alpha-quartz silicon dioxide, magnesium–germanium defect pair (Mg(Si)–Ge(Si)), charge -1, spin 1/2, about C1 symmetry, nucleus: Si with 4 O at 1.61 to 1.63 Å, 3.76 Å from the atom with the most spin by PBEsol on HSE06 geometries (remark: HSE06, which gave the structure, may spread the hole too far) => net spin within the atom's Voronoi cell 0.002 electrons
sinoite (disilicon dinitride oxide), vanadium-for-silicon substitution, charge -1, spin 1, about C1 symmetry, nucleus: O with 1 Si at 1.59 Å and 1 V at 1.81 Å, 1.81 Å from the atom with the most spin by PBEsol on HSE06 geometries => isotropic hyperfine parameter a for ¹⁷O 4.89 MHz, axial component of the ¹⁷O hyperfine tensor, (A∥ − A_iso)/2 -0.85 MHz, oxygen-17 quadrupole coupling constant (QCC) -2.32 MHz, net spin within the atom's Voronoi cell 0.024 electrons
gaseous Zn(tBu), name: (tert-butyl)zinc by G0W0@ωB97X-D3(BJ)//ωB97X-D3(BJ) (remark: not checked against measurements) => ionisation energy of occupied level 7, counted from the highest, degenerate levels grouped 15.0 eV, ionisation energy of occupied level 8, counted from the highest, degenerate levels grouped 15.2 eV, ionisation energy of occupied level 9, counted from the highest, degenerate levels grouped 15.4 eV, ionisation energy of occupied level 10, counted from the highest, degenerate levels grouped 16.0 eV, ionisation energy of occupied level 11, counted from the highest, degenerate levels grouped 16.1 eV, ionisation energy of occupied level 12, counted from the highest, degenerate levels grouped 16.2 eV
beta-Si3N4 (0001) surface, 6.0 NH2/nm² + 6.0 NH/nm², reaction N-SiHCl2* + NH2 → N-SiHCl(NH2)* + Cl (ligand's substitution by a radical; following N-H* + SiHCl3 → N-SiHCl2* + HCl; the grafted Si is bonded to one NH of the surface), 1.50 nm² simulation cell by rev-vdW-DF2//r²SCAN+rVV10 (remark: not checked against measurements; an electron probably moves on adsorption; the surface has already gained unpaired spins) => ΔE_ads before reaction (negative if bound) -1.28 eV
the reaction HCN* → CH* + N* on Sc/Si-terminated ScSi(010) (axes c < a < b) by RPBE//rev-vdW-DF2 (remark: not checked against measurements) => reaction energy at infinite separation of the adsorbed species 0.04 eV
α-aluminum oxide, lead-for-aluminum substitution (Pb(Al)), charge 0, spin 1/2, about C3 symmetry, nucleus: Al with 6 O at 1.81 to 1.99 Å, 3.17 Å from the atom with the most spin, mean of 3 alike by DD-PBE0 on HSE06 geometries => aluminum-27 nuclear quadrupole coupling eQV_zz/h -4.21 MHz, net spin within the atom's Voronoi cell -0.001 electrons
freestanding HfO2 membrane with (001) faces and 6 cation layers, derived from the tetragonal P42/nmc polymorph, indexing cell: 3.6 × 3.6 × 5.2 Å, surface substitution: O → 2 Cl, count on each face: 1 per 25 Å² cell by PBEsol on r²SCAN+rVV10 geometries (remark: not checked against measurements; it may have no barrier to the lower form; only metastable) => surface energy (mean of both faces, relative to the crystal and free HCl and H2O at 0 K) 1.3 J/m2, energy measured from bulk monoclinic (P21/c) and reservoirs of free HCl and H2O at 0 K 475.3 meV per cation, abs(E_vac(top face) − E_vac(bottom face)) 0.00 eV
single quintuple layer of Ga2Se2Te in the α-In2Se3 type with Se-Ga-Se-Ga-Te atomic sheets from the bottom, polar phase with the 4-coordinated metal on the bottom, coherent switching at fixed cell from the state with the 4-fold metal below and 6-fold above, s: path length over all atoms by r²SCAN+rVV10 (remark: not checked against measurements; the gap closes away from the polar form, so it's sensitive to the k-mesh) => relative energy ΔE at path coordinate s = 2.52 Å -7.9 meV per 5-atom cell, relative energy ΔE at path coordinate s = 2.83 Å 11.2 meV per 5-atom cell, relative energy ΔE at path coordinate s = 3.24 Å 30.3 meV per 5-atom cell, relative energy ΔE at path coordinate s = 3.64 Å 42.4 meV per 5-atom cell, relative energy ΔE at path coordinate s = 4 Å 39.8 meV per 5-atom cell, relative energy ΔE at path coordinate s = 4.35 Å 29.0 meV per 5-atom cell
cubic boron nitride, carbon–carbon defect pair (C(B)–C(B)), charge -1, spin 1/2, about C1 symmetry, nucleus: B with 4 N at 1.55 to 1.59 Å, 2.61 Å from the atom with the most spin by PBEsol on HSE06 geometries (remark: this charge is never the stable one) => ¹¹B isotropic HFCC 29.0 MHz, dipolar hyperfine coupling T of ¹¹B (A∥ = a_iso + 2T) 2.94 MHz, boron-11 quadrupole coupling constant (QCC) 0.53 MHz, net spin within the atom's Voronoi cell 0.026 electrons
an N dangling bond (backed by two Si) with O in place of the N near the interface of Si3N4 on the polar faces of GaN, 2.5 Å into the amorphous Si3N4 from interface 2, the N face, (000-1), of GaN against Si3N4 by HSE06 hybrid DFT (remark: one site in one model) => net spin moment, q = +2 0.00 μ_B, d(O–N), shortest bond of the O atom, q = +2 1.469 Å, partial charge of the oxygen atom from intrinsic atomic orbitals, charge state +2 -0.55 e
NH3* decomposition to NH2* + H* over Rh(211) in the presence of coadsorbed ethylcyclopentadienyl (EtCp) at 1.7 nm⁻², periodic surface cell of 1.78 square nanometres by RPBE//rev-vdW-DF2 => activation energy from the adsorbed reactant 1.12 eV, reverse reaction barrier with respect to separately adsorbed products 1.45 eV
Ru(0001) with one fcc-bound H atom per top-layer Ru atom, O atom (bonded to S, and to Ru of the surface) of intact adsorbed SO2, areal coverage of 0.99 per square nanometer by r²SCAN ΔSCF on r²SCAN+rVV10 geometries (remark: not checked against measurements; a bond of the surface opens) => O 1s binding energy shift relative to O bonded to S in gas-phase SO2 (work function of the adsorbate-free surface added) -4.65 eV, O 1s BE shift, initial-state part (adsorbate-free surface WF added, reference: O bonded to S in gas-phase SO2) -0.79 eV, O 1s BE shift due to final-state effects, referenced to O bound to S in SO2 vapor (WF of the adsorbate-free surface added to the BE) -3.86 eV
carbon (space group Fd-3m), silver substitutional (Ag(C)), M_tot = 2 μ_B at q = -1, M_tot = 1 μ_B at q = -2 by DD-r²SCAN (remark: the spin is unsure; from an extrapolated curve; such barriers missed their lab check, and real ones can be far lower) => classical barrier to electron trapping by the defect in charge state -1, from configuration-coordinate curves 1.72 eV
4H-silicon carbide, silicon–boron defect pair (Si(C)–B(C)), 4H polytype, charge 0, spin 1/2, on the quasi-cubic site of C and the quasi-cubic site of C, about C1 symmetry, nucleus: Si with 4 C at 1.88 to 1.89 Å, 4.78 Å from the atom with the most spin by PBEsol on HSE06 geometries => net spin within the atom's Voronoi cell 0.011 electrons
(001)-oriented monoclinic HfO2 on amorphous SiO2, Si atom (bonded to 4 O at 1.58 to 1.80 Å; 3.1 Å from the defect's centre; 3.8 Å into the amorphous SiO2 from the interface) at an O vacancy (charge +2; 2.0 Å into the amorphous SiO2 from the interface) in a stack by PBEsol ΔSCF on HSE06 geometries (remark: atoms' shifts narrowly missed their lab check; one small model of the interface; atoms move off their sites; the frozen core made Si's shifts 12% too large in test molecules) => Si 2p binding energy shift with respect to the same atom without the defect 1.79 eV, initial-state contribution to the Si 2p core-level shift relative to the same atom without the defect 1.80 eV, Si 2p chemical shift due to final-state effects, relative to the same atom in the defect-free system -0.01 eV
amorphous In-Ga-O with In:Ga = 3:1, Ga atom (bonded to 4 O; 3.20 Å from the defect) at an O vacancy holding one H (charge -1; as H on metal; the missing O was bonded to 3 In and 1 Ga; nearest metals Ga at 1.7 Å, In at 1.9 Å, In at 2.4 Å, In at 2.5 Å and In at 3.6 Å) by LAK on r²SCAN geometries (remark: such values missed their lab check; a learned potential made the glass; it may ionize in a larger cell; metals trap two of the electrons, and in HSE06 such forms are almost never as stable as charge +1; the sign means little, as η is near 1) => ⁷¹Ga C_Q -19.7 MHz
aqueous conversion of [Ce(C3H6NO3)(H2O)6]²⁺ (capped square antiprismatic, doublet, ligand bound by 1 alcohol OH, 1 amine N and 1 carboxyl O, protonated at coordinated alcohol O) to [Ce(C3H6NO3)(H2O)7]²⁺ (tricapped trigonal prismatic, doublet, ligand bound by 1 amine N and 1 carboxyl O, protonated at alcohol O), balanced by liquid water; ligand, in any protonation state: L-serinate by ωB97M-V/SMD//B3LYP-D4 with no outer waters (remark: not checked against measurements) => Gibbs energy change under standard-state conditions at 25 °C 24.0 kJ mol⁻¹
gas-phase abstraction Ir(cod)Cp + H → Ir(cyclo[CH2CH2CHCHCH2CHCHCH])Cp + H2, cod: 1,5-cyclooctadiene by ωB97X-D3(BJ) => C–H interatomic distance for the bond that reacts in the first reactant 1.10 Å, C–H Mayer bond order in the first reactant (reacting bond) 0.93, q_Hirshfeld(Ir) in the first reactant 0.19 e, net atomic charge on the first reactant's reaction-site C from Hirshfeld population analysis -0.08 e
fluorinated bixbyite In2O3(111) (3.4 bridging F nm⁻²), recoil ejection of O from the surface, 1.78 nm² slab at 0 K, O launched along the outward normal from 1.83 Å below the top atom, 4 bonds to substrate In by r²SCAN+rVV10 on r²SCAN geometries (remark: not checked against measurements) => rigid dissociation energy for loss of neutral O (no atoms relaxed) 6.64 eV
amorphous In-Ga-Zn oxide (In:Ga:Zn = 3:1:1), O atom (neighbours Ga at 1.85 Å (which has 5 O), Zn at 2.06 Å (5 O), In at 2.11 Å (4 O), In at 2.20 Å (6 O); 3.53 Å from the defect) at an O vacancy holding one H (charge 0; as H on metal; the missing O was bonded to 3 In; nearest metals In at 2.0 Å, In at 2.1 Å, In at 2.1 Å, Ga at 3.5 Å and In at 3.8 Å) by HSE06 on r²SCAN geometries (remark: not checked against measurements; a learned potential made the glass; it may ionize in a larger cell; this form is never the stable one in HSE06) => A_iso(¹⁷O) -112 MHz, ¹⁷O HFC tensor principal value of least magnitude -96.0 MHz, intermediate-magnitude ¹⁷O A-tensor principal component -97.0 MHz, ¹⁷O hyperfine coupling A_zz (largest-magnitude principal value) -143 MHz
gas-phase dissociative ionization e⁻ + SnEt2Cl → SnEtCl + C2H5⁺ + 2 e⁻ by CCSD(T)//ωB97X-D3(BJ) (remark: not checked against measurements) => thermodynamic threshold (T = 0 K) 9.34 eV
rutile-phase TiO2 in which, per 12 formula units, Sb occupies 4 of the Ti sites and 1 Ti site is left empty, lowest-energy config. found, stress = 0, s.g. Pmm2 by r²SCAN+rVV10 (remark: not checked against measurements; the rutile cell can't hold a distortion that may lower it) => calculated E_g 2.3 eV
aqueous cleavage of the Ti-N bond of Ti(OOH)(OH)2-NHTi(OH)3 (a cluster model of titanium nitride in peroxide) by H2O2 (keeping its O-O bond), extra explicit waters: 3, etchant: 1 M, path: new group binds to the metal first by ωB97M-V/C-PCM//B3LYP-D4 (remark: this method missed its lab check; in ωB97M-V/SMD it lies below a neighboring minimum, so is no barrier from that side; includes the metal's uptake of water; the metal may hold too few waters; forms with a further bridge, which can be much lower, were left out) => ΔG of TS2 vs. separated reactants (H transfer, 25 °C) -7.7 kJ mol⁻¹
amorphous Ga-Zn-O with Ga:Zn = 1:5, O atom (neighbours Zn at 1.87 Å (which has 4 O), Ga at 1.87 Å (3 O), Zn at 1.91 Å (4 O); 2.42 Å from the defect) at an O vacancy (charge 0; the missing O was bonded to 1 Ga and 3 Zn; nearest metals Ga at 1.5 Å, Zn at 1.6 Å, Zn at 2.7 Å, Zn at 2.8 Å and Zn at 3.1 Å) by r²SCAN with half a core hole (remark: such values missed their lab check; a learned potential made the glass) => O K-edge NEXAFS onset shift referenced to the same atom without the defect -0.57 eV, O K-edge XANES centroid shift (same atom, with defect minus without) 0.20 eV
trinickel aluminide (space group Pm-3m), Ni randomly substituted for Al, defect site fraction 12.0/100 overall, 48% on Al sites, spin-polarized with FM initial guess by DFT (PBEsol) (remark: any ferromagnetism of this host is weak, and may not be real) => density of states at the Fermi level 1.4 states/(eV atom)
rhombohedral BTO (space group R3m), gold-for-titanium substitution (Au(Ti)), each chemical potential set to the energy per atom of the pure element by rev-vdW-DF2 with HSE06 band edges (remark: not checked against measurements) => formation energy with the Fermi level at midgap 10.76 eV, q minimizing the formation energy E_f(q) at E_F = E_g/2 above the VBM -1 e
surface reaction MoF5(a) → MoF4(a) + F(a) on the Si termination of Mo3Si(110) in the presence of 17.7 preadsorbed Si atoms per nm², periodic surface cell of 1.35 square nanometres by rev-vdW-DF2 (remark: this method puts whole depositions too far uphill; the surface itself rearranges; the search may have missed a lower arrangement of the layer) => reaction energy at infinite separation of the adsorbed species -0.53 eV
reaction SiH3Cl* → SiH2Cl* + H* on Si-terminated tetragonal MoSi2(112) precovered with 3.6 (Cp) per nm², periodic surface cell of 1.65 square nanometres by optB88-vdW//rev-vdW-DF2 (remark: the same calculation in rev-vdW-DF2 missed its lab check on clean surfaces' barriers; the layer rearranges into a higher form than its reference, and a lower one may exist; the search may have missed a lower arrangement of the layer) => activation energy from the adsorbed reactant 0.97 eV, reverse reaction barrier with respect to separately adsorbed products 0.90 eV, E_TS relative to the gas-phase reactant 0.57 eV
vanadium aluminum carbide (space group P6_3/mmc), vacancy-mediated scandium diffusion, substitutional on the Al site, paired with V_Al by optB86b-vdW on r²SCAN geometries (remark: not checked against measurements; an upper bound; activation energies built on it missed their lab check) => migration energy in the (001) plane 0.85 eV, peak energy of the highest impurity–vacancy exchange step, measured from the most strongly bound impurity–vacancy pair 0.71 eV
pristine RuAl(110), ordered monolayer of the phosphonic acid C2H7O3P (R-PO(OH)2 → RPO3H* + ½ H2, R = ethyl) by BEEF-vdW on rev-vdW-DF2 geometries (remark: this kind of calculation missed its lab check; r2SCAN+rVV10's magnetism here may be an artefact) => packing density with the lower energy per molecule (3.19 vs. 3.99) 3.19 molecules/nm²
tantalum hemicarbide (space group P-3m1), vacancy-mediated yttrium diffusion, substitutional on the Ta site, paired with V_Ta by RPBE on r²SCAN geometries (remark: not checked against measurements; activation energies built on it missed their lab check) => migration energy in the (001) plane 4.06 eV, upper-bound activation energy for migration in three dimensions 6.27 eV, peak energy of the highest impurity–vacancy exchange step, measured from the most strongly bound impurity–vacancy pair 3.03 eV
HfZrO4 (space group Pc), F on O's site next to Si on Hf's site, polar orthorhombic phase, Hf and Zr in alternate (001) planes, charge 0, spin 1/2, on the O site with 2 Hf and 1 Zr at a mean 2.11 Å, about C1 symmetry, nucleus: F with 1 Hf at 2.07 Å and 1 Zr at 2.19 Å, part of the defect, 2.64 Å from the atom with the most spin by PBEsol on HSE06 geometries (remark: this charge is never the stable one) => net spin within the atom's Voronoi cell 0.039 electrons